Calculated properties

cubic BaIrO₃ (Pm-3m) by vdW-DF3-opt2 → spin magnetic moment of Ir 0.00 μB
CsCl-type LuIr by B3LYP → spin magnetic moment of Ir 0.20 μB
rutile-type IrO₂ by vdW-DF2 → spin magnetic moment of Ir 0.00 μB
cubic HoIr (Pm-3m) by PBEsol (remark: 4f moments left out) → spin magnetic moment of Ir 0.00 μB